DFT results

crystal, space group, case, functional, remark, result
Ga2AlAsSb2, Imm2, -, WC, without LO-TO splitting, top optical phonon 329 cm-1
Cs2CdSnCl6, Fm-3m, -, BEEF-vdW, -, calculated band gap 2.0 eV
In3PAs2, Cmc21, -, PET-OMat-S (machine-learned potential), -, bulk modulus 51 GPa
Hf6Mn3NiIr2, Immm, -, LDA, doubtful: it includes the strain energy of another functional's geometry, energy of formation -0.5 eV/atom
NbWMoC3, Cm, -, PBEsol, -, energy of formation -0.2 eV/atom
TiAgCu4, F-43m, -, PBEsol, without LO-TO splitting, top optical phonon 367 cm-1
Cd3ZnO4, P-43m, "+1% biaxial strain in the (110) plane, other dimensions held", PBEsol, -, "energy relative to the unstrained cell 2.253 meV/atom; mean in-plane stress, positive in tension 2.382 GPa"
Pd2CoAu, P4/mmm, -, r2SCAN, -, net moment 0.7 μB/atom
Sc3LiIn3Si2, P-62m, -, HSE06, -, density of states within about 0.2 eV of the Fermi level 0.353 states/eV per atom
TiAlSi, Cmcm, -, PET-OMAD-S (machine-learned potential), without LO-TO splitting, top optical phonon 405 cm-1
Tl4As3Bi, P-43m, -, PBEsol, -, density of states within about 0.2 eV of the Fermi level 0.149 states/eV per atom; shear modulus (Hill average) 13.93 GPa; Young's modulus (Hill average) 37.53 GPa; elastic constant C11 53.46 GPa; elastic constant C12 34.61 GPa; elastic constant C44 18.10 GPa
Ba2CaB2Se4S2, P-1, -, r2SCAN, -, volume 26 Å³/atom
Nb4V2CN5, P3m1, -, PBEsol, -, volume 10 Å³/atom
ordered Cd0.4Hg0.6Te, R3m, "(0001) biaxial strain, ε = -1%", PBEsol, -, "energy relative to the unstrained cell 1.616 meV/atom; mean in-plane stress, positive in tension -0.759 GPa"
Tl2SnCd2Te4, C2/m, cell parameters taken from Tl2SnZn2Te4, HSE06, -, calculated smallest direct gap 1.405 eV
Cs2Li2PtO4, C2/m, -, r2SCAN, -, lowest optical phonon at the zone centre (negative if imaginary) 51.17 cm⁻¹
KNaTeBr4Cl2, C2, -, rSCAN, doubtful: it includes the strain energy of another functional's geometry, energy of formation -1.2 eV/atom
ordered CuAlSe0.5S0.5Te, C2, uniaxial [010] strain of +3%, PBEsol, doubtful, static permittivity 11
NaLi2MoF6, R-3, uniaxial [0001] strain of +1.5%, MACE-MPA-0 (machine-learned potential), without LO-TO splitting, top optical phonon 496 cm-1
CdSn2Se2Te, P3m1, -3% biaxial strain in the (0001) plane, r2SCAN, -, lattice constant a 4.159 Å; lattice constant c 10.80 Å; density 6.520 g/cm³; mean distance to the nearest neighbour 2.916 Å; shortest distance from Sn to its first shell of neighbours 2.915 Å; longest distance from Sn to its first shell of neighbours 3.097 Å
B1 beryllium telluride, -, -, PET-OMAD-S (machine-learned potential), -, energy of formation 0.1 eV/atom
ordered Ga0.4Al0.6N, I4/mmm, pressurized to 6 GPa, PBEsol, -, lowest optical phonon at the zone centre (negative if imaginary) 147.3 cm⁻¹; mean lattice thermal conductivity at 300 K 29.59 W/(m K); lattice thermal conductivity across the c axis at 300 K 32.56 W/(m K); mean lattice thermal conductivity at 300 K with a single isotope of each element 29.79 W/(m K)
VAl, Cm, -, PBEsol, -, phonon-limited resistivity at 300 K 84 μΩ cm
Zn5S3Se2, R-3m, -, WC, -, volume 17 Å³/atom